Relaxed structures from a DFT study of interstitial N at the Si core of the Frank partial of vacancy type in SiC (P63mc)

They can include metastable forms and reference structures, such as a clean host or a free molecule. Learned potentials proposed many of the starting structures, and made any amorphous part.

The defect in the dipole's cell (C360NSi360, charge +3), relaxed in r2SCAN:
721
Lattice="15.9459 -19.0004 0.0069 16.0182 19.0004 0.1043 0 0 12.3107" pbc="T T T"
Si 21.265 -10.885 0.045
C 15.934 -9.076 0.032
Si 19.47 -8.438 0.048
C 14.192 -6.491 0.049
C 21.251 -8.993 0.053
Si 24.797 -8.043 0.066
C 19.476 -6.547 0.068
Si 15.974 -5.934 0.064
Si 21.226 -5.874 0.069
C 16.023 -4.061 0.096
C 21.243 -4.003 0.085
C 10.707 -3.71 0.065
Si 17.779 -3.445 0.097
Si 12.543 -3.338 0.098
C 17.853 -1.568 0.123
Si 16.108 -0.937 0.14
Si 21.319 -0.948 0.112
Si 19.44 1.566 0.148
C 8.988 2.868 0.118
C 19.476 3.429 0.131
Si 10.728 3.749 0.15
Si 21.226 4.021 0.093
Si 16.013 4.066 0.136
C 10.688 5.61 0.114
Si 7.12 5.748 0.067
C 16.005 5.937 0.115
C 21.272 5.859 0.101
Si 12.453 6.379 0.115
Si 17.76 6.583 0.104
C 7.128 7.659 0.066
C 12.467 8.26 0.096
C 17.767 8.47 0.088
Si 10.659 8.682 0.088
Si 15.989 9.085 0.089
C 10.663 10.571 0.07
C 12.686 -1.511 0.176
Si 10.975 -0.869 0.228
C 16.098 0.931 0.162
C 21.197 0.896 0.183
Si 14.363 1.554 0.189
C 14.283 3.414 0.152
C 11.039 0.92 0.287
Si 9.219 1.025 0.395
Si 6.363 0.231 1.225
C 7.999 -3.32 1.409
Si 4.466 -2.304 1.424
C 4.502 -0.356 1.351
Si 0.821 0.329 1.433
C 16.797 -16.75 1.478
C 18.625 -14.197 1.525
C 13.234 -14.044 1.513
Si 15.04 -13.488 1.521
C 15.042 -11.572 1.547
C 9.725 -11.117 1.525
Si 13.287 -10.825 1.541
C 7.944 -8.394 1.507
Si 11.512 -8.152 1.543
C 6.166 -5.676 1.481
Si 7.971 -5.225 1.466
C 2.636 -2.9 1.452
C 30.926 -0.304 1.549
C 24.976 0.534 1.525
C 6.355 2.288 1.482
Si 2.68 2.882 1.475
Si 20.413 -13.516 1.551
C 20.404 -11.583 1.576
Si 18.609 -10.996 1.564
C 18.598 -9.094 1.582
C 13.264 -8.935 1.558
C 23.923 -8.742 1.603
Si 16.827 -8.459 1.577
Si 22.115 -8.307 1.595
C 16.84 -6.569 1.601
C 22.115 -6.433 1.607
C 11.517 -6.27 1.558
Si 18.601 -5.943 1.609
Si 13.334 -5.835 1.59
Si 23.858 -5.715 1.595
C 18.637 -4.066 1.634
C 13.393 -3.985 1.633
C 23.841 -3.887 1.602
Si 15.172 -3.42 1.641
Si 20.38 -3.422 1.628
Si 9.816 -3.012 1.608
Si 25.48 -2.959 1.579
C 29.119 -2.928 1.581
C 20.457 -1.554 1.647
Si 24.155 -1.116 1.571
Si 27.218 0.567 1.556
C 27.361 2.516 1.591
Si 29.209 3.028 1.594
Si 8.039 3.31 1.632
Si 23.897 3.743 1.606
C 8.031 5.223 1.618
C 23.928 5.595 1.617
C 18.634 5.941 1.647
Si 25.753 5.988 1.615
Si 9.776 6.099 1.645
Si 20.404 6.525 1.634
C 9.797 7.988 1.629
Si 7.981 8.373 1.606
C 15.121 8.43 1.632
C 20.416 8.396 1.621
Si 23.995 8.72 1.617
Si 13.327 8.945 1.63
Si 18.652 9.086 1.624
C 13.318 10.851 1.612
C 18.642 10.98 1.609
Si 11.511 11.296 1.606
Si 22.204 11.416 1.606
Si 16.861 11.637 1.608
C 11.496 13.234 1.598
C 16.845 13.559 1.591
Si 13.232 14.094 1.591
Si 18.646 14.176 1.583
Si 14.996 16.757 1.566
C 15.269 -1.553 1.683
Si 13.538 -0.915 1.713
Si 18.689 -0.945 1.663
C 13.559 0.928 1.744
C 18.637 0.927 1.688
Si 16.902 1.569 1.697
Si 21.753 1.618 1.704
C 11.674 3.325 1.7
C 16.879 3.444 1.678
C 22.071 3.36 1.663
Si 13.4 3.995 1.688
Si 18.612 4.077 1.664
C 13.368 5.847 1.658
Si 15.118 6.544 1.651
C 9.948 -1.179 1.797
Si 11.818 1.509 1.801
C 8.764 -0.069 2.044
C 7.285 -0.56 2.613
Si 7.184 -2.511 2.903
Si 3.583 0.309 2.923
C 14.065 -16.689 3.019
Si 15.901 -16.09 3.024
Si 8.846 -7.852 3.045
C 8.831 -5.954 3.023
Si 5.317 -4.946 3.012
C 5.35 -3.003 2.973
C 1.736 -0.322 2.964
C 3.597 2.241 3.005
Si 5.413 2.91 3.03
C 15.923 -14.169 3.055
Si 17.724 -13.552 3.067
Si 12.392 -13.298 3.057
C 17.72 -11.634 3.096
C 12.382 -11.391 3.077
Si 15.945 -10.969 3.091
Si 21.265 -10.883 3.124
Si 10.636 -10.576 3.067
C 15.935 -9.074 3.11
C 21.253 -8.988 3.131
C 10.598 -8.688 3.075
Si 14.176 -8.369 3.103
Si 19.47 -8.435 3.126
Si 24.793 -8.048 3.142
C 14.193 -6.491 3.127
C 19.479 -6.543 3.146
C 24.792 -6.162 3.142
Si 15.975 -5.932 3.142
Si 21.228 -5.87 3.146
Si 10.659 -5.574 3.096
Si 26.513 -5.306 3.136
C 10.707 -3.71 3.143
Si 22.984 -3.327 3.134
C 26.486 -3.255 3.132
Si 28.213 -2.307 3.114
C 23.109 -1.452 3.125
C 28.154 -0.269 3.057
Si 30.036 0.367 3.082
Si 26.578 3.33 3.147
C 5.388 4.875 3.082
Si 7.12 5.748 3.144
C 7.128 7.66 3.143
C 10.66 10.574 3.147
C 21.306 10.845 3.147
Si 14.178 11.556 3.147
Si 19.541 11.59 3.145
C 14.15 13.501 3.133
C 19.531 13.508 3.126
Si 15.94 14.191 3.127
C 15.915 16.121 3.108
Si 17.745 16.754 3.094
C 16.025 -4.059 3.175
C 21.254 -3.996 3.168
Si 17.782 -3.442 3.178
Si 12.543 -3.337 3.176
C 17.86 -1.562 3.209
Si 16.112 -0.935 3.224
Si 21.295 -0.947 3.179
C 21.19 0.907 3.235
Si 19.421 1.571 3.224
C 8.989 2.868 3.196
C 24.71 3.041 3.165
C 14.285 3.414 3.231
C 19.47 3.432 3.206
Si 10.729 3.749 3.228
Si 21.216 4.031 3.218
Si 16.015 4.066 3.218
C 26.605 5.233 3.154
C 10.688 5.61 3.192
C 16.006 5.936 3.194
C 21.269 5.863 3.173
Si 23.077 6.321 3.155
Si 12.453 6.379 3.193
Si 17.761 6.582 3.186
C 23.078 8.191 3.154
C 12.466 8.261 3.174
C 17.767 8.47 3.167
Si 10.658 8.681 3.165
Si 21.322 8.959 3.158
Si 15.989 9.085 3.167
C 15.975 10.987 3.15
C 12.686 -1.511 3.255
Si 10.975 -0.869 3.306
C 16.111 0.933 3.251
Si 24.714 1.224 3.258
Si 14.37 1.554 3.274
C 11.039 0.92 3.365
Si 9.219 1.025 3.473
Si 6.363 0.231 4.303
C 4.501 -0.355 4.429
Si 7.971 -5.225 4.543
C 7.999 -3.32 4.487
C 2.635 -2.899 4.531
Si 4.466 -2.303 4.502
Si 0.824 0.33 4.516
C 16.801 -16.748 4.558
C 18.626 -14.196 4.602
C 13.245 -14.039 4.59
Si 15.046 -13.483 4.599
Si 20.413 -13.515 4.628
C 15.045 -11.569 4.625
C 9.728 -11.112 4.604
Si 18.61 -10.994 4.642
Si 13.288 -10.824 4.619
C 13.265 -8.934 4.635
C 7.944 -8.392 4.583
Si 11.512 -8.151 4.619
C 11.517 -6.27 4.635
C 6.165 -5.675 4.559
C 30.93 -0.3 4.637
C 25.622 0.193 4.583
Si 27.419 0.469 4.635
C 6.354 2.288 4.56
Si 2.682 2.883 4.554
Si 15.005 16.761 4.647
C 20.404 -11.583 4.654
C 18.598 -9.093 4.659
C 23.923 -8.74 4.681
Si 16.828 -8.457 4.655
Si 22.117 -8.304 4.674
C 16.842 -6.566 4.678
C 22.121 -6.42 4.686
Si 18.604 -5.939 4.687
Si 13.335 -5.835 4.668
Si 23.867 -5.721 4.683
C 18.644 -4.06 4.711
C 13.393 -3.985 4.71
C 23.874 -3.845 4.684
Si 15.173 -3.42 4.719
Si 20.387 -3.409 4.712
Si 25.577 -3.174 4.68
Si 9.816 -3.012 4.685
C 29.127 -2.924 4.661
C 20.478 -1.535 4.741
Si 23.894 -0.804 4.664
N 23.461 0.912 4.685
C 27.41 2.501 4.67
Si 29.23 3.033 4.675
Si 8.039 3.31 4.71
C 22.061 3.379 4.74
Si 23.875 3.781 4.692
C 8.031 5.224 4.696
C 23.929 5.62 4.691
C 13.368 5.848 4.736
C 18.636 5.938 4.727
Si 25.754 5.996 4.695
Si 9.775 6.1 4.723
Si 15.119 6.543 4.73
Si 20.406 6.521 4.721
C 9.796 7.989 4.706
Si 7.98 8.373 4.685
C 15.121 8.43 4.71
C 20.417 8.394 4.7
Si 23.995 8.722 4.694
Si 13.328 8.945 4.709
Si 18.653 9.085 4.702
C 13.319 10.851 4.69
C 18.642 10.98 4.687
Si 11.513 11.293 4.684
Si 22.203 11.417 4.683
Si 16.861 11.638 4.686
C 11.494 13.232 4.674
C 16.845 13.56 4.669
Si 13.235 14.095 4.669
Si 18.646 14.177 4.661
C 15.269 -1.554 4.762
Si 13.538 -0.915 4.791
Si 18.706 -0.941 4.752
C 13.56 0.928 4.823
C 18.691 0.93 4.794
Si 16.932 1.57 4.788
Si 21.9 1.578 4.798
C 11.675 3.325 4.778
C 16.885 3.443 4.759
Si 13.4 3.995 4.767
Si 18.619 4.07 4.757
C 9.947 -1.179 4.874
Si 11.819 1.509 4.879
C 8.763 -0.069 5.122
C 7.285 -0.561 5.691
Si 7.184 -2.511 5.981
C 1.736 -0.321 6.047
Si 3.583 0.309 6.003
Si 24.793 1.213 5.975
C 14.072 -16.689 6.105
Si 15.902 -16.089 6.106
C 15.925 -14.168 6.133
Si 17.724 -13.551 6.146
Si 12.395 -13.297 6.133
Si 10.638 -10.573 6.145
Si 8.847 -7.851 6.122
C 8.831 -5.954 6.1
Si 5.316 -4.945 6.09
C 5.349 -3.003 6.051
C 3.597 2.241 6.084
Si 5.413 2.91 6.108
C 17.721 -11.633 6.174
C 12.384 -11.39 6.154
Si 15.946 -10.968 6.169
Si 21.265 -10.883 6.2
C 15.935 -9.073 6.187
C 21.253 -8.989 6.207
C 10.599 -8.685 6.152
Si 14.177 -8.368 6.18
Si 19.471 -8.434 6.204
Si 24.793 -8.049 6.224
C 14.193 -6.49 6.204
C 19.481 -6.542 6.222
C 24.793 -6.163 6.221
Si 15.976 -5.932 6.22
Si 21.23 -5.867 6.231
Si 10.659 -5.574 6.174
Si 26.515 -5.306 6.227
C 21.26 -3.993 6.241
C 10.707 -3.71 6.22
Si 22.994 -3.323 6.241
C 26.493 -3.26 6.222
Si 28.223 -2.305 6.206
C 23.146 -1.449 6.232
C 28.189 -0.276 6.198
Si 30.044 0.362 6.198
C 24.717 3.029 6.193
Si 26.587 3.33 6.216
C 5.388 4.876 6.16
C 26.608 5.236 6.227
Si 7.12 5.748 6.223
Si 23.074 6.33 6.232
C 7.128 7.66 6.221
C 23.077 8.199 6.231
C 17.767 8.469 6.244
Si 10.658 8.681 6.243
Si 21.322 8.962 6.237
Si 15.989 9.085 6.245
C 10.661 10.574 6.225
C 21.305 10.847 6.224
C 15.975 10.988 6.228
Si 14.178 11.557 6.226
Si 19.54 11.591 6.222
C 14.15 13.501 6.21
C 19.531 13.509 6.203
Si 15.94 14.192 6.206
C 15.915 16.121 6.19
Si 17.745 16.755 6.174
C 16.026 -4.059 6.251
Si 17.783 -3.44 6.255
Si 12.543 -3.338 6.253
C 17.863 -1.563 6.287
C 12.685 -1.512 6.332
Si 16.116 -0.936 6.301
Si 21.329 -0.915 6.295
C 16.118 0.931 6.327
Si 14.375 1.554 6.349
C 8.988 2.868 6.274
C 14.287 3.414 6.309
C 19.482 3.428 6.295
Si 10.728 3.749 6.305
Si 21.231 4.011 6.298
Si 16.018 4.065 6.298
C 10.688 5.611 6.269
C 16.006 5.936 6.271
C 21.272 5.858 6.26
Si 12.453 6.379 6.271
Si 17.762 6.581 6.265
C 12.466 8.261 6.251
Si 10.974 -0.869 6.383
C 11.038 0.92 6.442
C 21.279 0.928 6.389
Si 19.514 1.563 6.359
Si 9.218 1.025 6.55
Si 6.362 0.231 7.381
C 4.5 -0.355 7.509
C 16.8 -16.749 7.639
C 6.165 -5.675 7.636
Si 7.971 -5.225 7.621
C 7.999 -3.32 7.564
C 2.635 -2.899 7.611
Si 4.466 -2.304 7.581
Si 0.822 0.329 7.603
C 25.314 0.424 7.595
C 6.354 2.288 7.638
Si 2.681 2.882 7.633
C 18.625 -14.196 7.681
C 13.242 -14.04 7.667
Si 15.043 -13.485 7.676
Si 20.413 -13.515 7.706
C 15.044 -11.57 7.702
C 20.404 -11.583 7.731
C 9.731 -11.107 7.68
Si 18.61 -10.995 7.719
Si 13.289 -10.824 7.697
C 18.598 -9.093 7.736
C 13.264 -8.934 7.712
Si 16.828 -8.458 7.733
C 7.945 -8.39 7.661
Si 11.512 -8.15 7.697
C 11.517 -6.269 7.713
Si 13.334 -5.835 7.745
C 29.125 -2.93 7.746
Si 24.231 -1.111 7.742
C 30.936 -0.303 7.733
Si 27.261 0.523 7.696
C 27.388 2.512 7.746
C 16.844 13.56 7.747
Si 13.233 14.095 7.75
Si 18.645 14.177 7.739
Si 15 16.759 7.733
C 23.924 -8.742 7.76
Si 22.115 -8.308 7.753
C 16.842 -6.567 7.756
C 22.116 -6.434 7.764
Si 18.604 -5.94 7.765
Si 23.859 -5.72 7.771
C 18.644 -4.062 7.786
C 13.393 -3.985 7.787
C 23.849 -3.896 7.766
Si 15.172 -3.421 7.795
Si 20.388 -3.408 7.789
Si 9.816 -3.012 7.763
Si 25.491 -2.98 7.783
C 15.268 -1.555 7.837
C 20.48 -1.54 7.821
Si 18.711 -0.94 7.83
Si 29.216 3.03 7.751
Si 8.039 3.31 7.787
C 16.886 3.443 7.837
C 22.093 3.36 7.825
Si 23.887 3.781 7.752
Si 13.4 3.995 7.843
Si 18.624 4.068 7.832
C 8.031 5.223 7.774
C 23.939 5.626 7.751
C 13.368 5.847 7.813
C 18.636 5.938 7.805
Si 25.759 6 7.771
Si 9.775 6.1 7.8
Si 15.118 6.543 7.807
Si 20.408 6.521 7.796
C 9.797 7.988 7.784
Si 7.981 8.373 7.763
C 15.121 8.43 7.787
C 20.416 8.395 7.778
Si 23.997 8.725 7.77
Si 13.327 8.945 7.787
Si 18.653 9.085 7.78
C 13.318 10.852 7.767
C 18.642 10.98 7.764
Si 11.511 11.296 7.763
Si 22.204 11.418 7.761
Si 16.86 11.638 7.764
C 11.498 13.234 7.753
Si 13.538 -0.916 7.867
C 13.56 0.927 7.896
C 18.682 0.926 7.873
Si 16.938 1.568 7.864
C 11.674 3.325 7.855
C 9.947 -1.179 7.951
Si 11.819 1.509 7.954
Si 22.167 1.522 7.993
C 8.762 -0.069 8.199
C 7.285 -0.561 8.768
Si 24.484 1.271 9.049
C 5.35 -3.003 9.129
Si 7.184 -2.511 9.059
C 1.735 -0.323 9.129
Si 3.582 0.308 9.083
C 14.054 -16.692 9.182
Si 15.892 -16.094 9.182
C 15.92 -14.172 9.211
Si 17.721 -13.553 9.223
Si 12.39 -13.298 9.21
C 12.385 -11.389 9.231
Si 15.945 -10.969 9.246
Si 10.64 -10.571 9.222
C 10.599 -8.684 9.23
Si 8.846 -7.852 9.201
C 8.831 -5.954 9.178
Si 5.317 -4.946 9.168
C 3.596 2.24 9.163
Si 5.413 2.91 9.186
C 5.388 4.875 9.238
C 17.719 -11.635 9.251
Si 21.265 -10.885 9.279
C 15.935 -9.075 9.265
C 21.252 -8.993 9.286
Si 14.176 -8.369 9.258
Si 19.47 -8.437 9.282
Si 24.798 -8.044 9.302
C 14.192 -6.491 9.282
C 19.478 -6.545 9.301
C 24.802 -6.168 9.301
Si 15.975 -5.933 9.297
Si 21.228 -5.871 9.306
Si 10.658 -5.574 9.252
Si 26.52 -5.268 9.307
C 16.024 -4.061 9.328
C 21.249 -3.999 9.319
C 10.707 -3.71 9.298
Si 17.782 -3.443 9.33
Si 12.543 -3.338 9.33
Si 22.982 -3.323 9.303
C 26.498 -3.333 9.3
Si 28.173 -2.33 9.282
C 23.146 -1.418 9.286
C 28.08 -0.273 9.251
Si 29.991 0.361 9.262
C 24.704 3.084 9.276
Si 26.557 3.324 9.29
C 26.606 5.239 9.304
C 10.688 5.61 9.346
Si 7.12 5.748 9.3
C 16.005 5.936 9.348
C 21.274 5.854 9.332
Si 23.076 6.329 9.3
Si 12.453 6.379 9.348
Si 17.762 6.582 9.339
C 7.128 7.659 9.299
C 23.078 8.198 9.306
C 12.468 8.26 9.329
C 17.767 8.47 9.322
Si 10.66 8.682 9.321
Si 21.323 8.962 9.312
Si 15.989 9.085 9.323
C 10.664 10.571 9.302
C 21.305 10.847 9.302
C 15.975 10.987 9.306
Si 14.178 11.556 9.305
Si 19.541 11.59 9.3
C 14.149 13.5 9.29
C 19.531 13.508 9.281
Si 15.937 14.19 9.285
C 15.912 16.119 9.271
Si 17.742 16.753 9.254
C 17.858 -1.568 9.359
C 12.685 -1.512 9.408
Si 16.113 -0.937 9.375
Si 21.344 -0.915 9.365
C 16.108 0.929 9.398
Si 14.37 1.553 9.424
Si 19.517 1.559 9.413
C 8.988 2.868 9.351
C 14.285 3.414 9.386
C 19.484 3.426 9.368
Si 10.728 3.749 9.382
Si 21.237 4.003 9.356
Si 16.016 4.065 9.371
Si 10.974 -0.869 9.46
C 11.038 0.92 9.518
C 21.255 0.916 9.477
Si 9.218 1.025 9.627
Si 6.363 0.23 10.459
C 7.999 -3.32 10.642
C 4.503 -0.356 10.585
C 16.792 -16.752 10.715
C 13.236 -14.042 10.745
C 7.944 -8.394 10.74
C 6.166 -5.676 10.714
Si 7.971 -5.225 10.699
C 2.636 -2.901 10.687
Si 4.467 -2.305 10.658
Si 0.808 0.328 10.676
C 25.251 0.453 10.662
C 6.355 2.288 10.715
Si 2.677 2.881 10.71
C 18.623 -14.198 10.758
Si 15.039 -13.488 10.754
Si 20.412 -13.517 10.784
C 15.042 -11.572 10.78
C 20.403 -11.585 10.809
C 9.732 -11.106 10.757
Si 18.609 -10.997 10.797
Si 13.287 -10.825 10.775
C 18.597 -9.095 10.814
C 13.264 -8.935 10.791
C 23.924 -8.743 10.837
Si 16.827 -8.459 10.81
Si 22.116 -8.309 10.829
Si 11.512 -8.151 10.776
C 16.839 -6.569 10.834
C 22.115 -6.436 10.841
C 11.516 -6.27 10.791
Si 18.601 -5.943 10.842
Si 13.334 -5.835 10.823
Si 23.861 -5.718 10.837
C 23.841 -3.893 10.837
Si 9.816 -3.012 10.841
Si 25.493 -2.978 10.837
C 29.112 -2.927 10.823
Si 24.216 -1.112 10.803
C 30.896 -0.306 10.801
Si 27.184 0.534 10.76
C 27.369 2.514 10.82
Si 29.199 3.028 10.825
Si 23.877 3.809 10.821
C 23.934 5.644 10.833
Si 25.759 6.002 10.845
Si 7.982 8.373 10.84
Si 23.996 8.72 10.849
C 13.32 10.847 10.845
C 18.643 10.979 10.842
Si 11.513 11.299 10.841
Si 22.204 11.417 10.839
Si 16.861 11.637 10.841
C 11.498 13.22 10.833
C 16.845 13.558 10.825
Si 13.224 14.091 10.827
Si 18.646 14.175 10.816
Si 14.983 16.756 10.807
C 18.637 -4.066 10.864
C 13.392 -3.985 10.865
Si 15.172 -3.421 10.872
Si 20.38 -3.415 10.861
C 15.266 -1.555 10.913
C 20.467 -1.551 10.886
Si 13.536 -0.915 10.944
Si 18.703 -0.947 10.897
C 18.658 0.922 10.927
Si 16.919 1.568 10.932
Si 8.039 3.31 10.865
C 11.673 3.325 10.932
C 16.883 3.443 10.912
C 22.084 3.369 10.897
Si 13.398 3.995 10.92
Si 18.62 4.071 10.896
C 8.032 5.223 10.851
C 13.368 5.847 10.89
C 18.636 5.939 10.88
Si 9.776 6.1 10.878
Si 15.118 6.543 10.884
Si 20.409 6.521 10.865
C 9.798 7.988 10.862
C 15.122 8.429 10.865
C 20.418 8.395 10.855
Si 13.328 8.945 10.864
Si 18.654 9.085 10.857
C 9.948 -1.179 11.029
C 13.555 0.927 10.972
Si 11.816 1.509 11.031
Si 22.148 1.53 11.033
C 8.764 -0.069 11.277
C 7.286 -0.561 11.846
Si 7.184 -2.511 12.137
Si 24.418 1.291 12.106
Si 5.317 -4.946 12.246
C 5.35 -3.004 12.206
C 1.735 -0.324 12.197
Si 3.583 0.308 12.156
C 3.596 2.24 12.238
C 14.046 -16.692 12.257
Si 15.89 -16.094 12.259
C 15.918 -14.173 12.288
Si 17.72 -13.554 12.301
Si 12.386 -13.301 12.287
C 17.719 -11.636 12.329
C 12.382 -11.392 12.31
Si 15.944 -10.97 12.324
Si 10.637 -10.575 12.301
C 10.598 -8.686 12.309
Si 14.176 -8.369 12.336
Si 8.846 -7.853 12.278
C 8.831 -5.955 12.256
Si 10.659 -5.574 12.33
C 28.014 -0.269 12.33
Si 29.982 0.367 12.34
Si 5.413 2.91 12.263
C 24.69 3.087 12.344
C 5.388 4.875 12.315
C 15.912 16.118 12.342
Si 17.743 16.752 12.327
C 24.799 -6.166 12.376
Si 26.517 -5.268 12.371
Si 22.975 -3.329 12.367
C 26.489 -3.333 12.374
Si 28.158 -2.334 12.356
C 23.119 -1.427 12.354
Si 26.545 3.322 12.356
C 26.601 5.234 12.383
Si 23.079 6.32 12.387
C 23.079 8.191 12.39
Si 21.323 8.96 12.391
C 21.306 10.845 12.38
C 15.975 10.987 12.383
Si 14.178 11.555 12.38
Si 19.541 11.59 12.377
C 14.15 13.499 12.367
C 19.531 13.507 12.359
Si 15.938 14.189 12.36
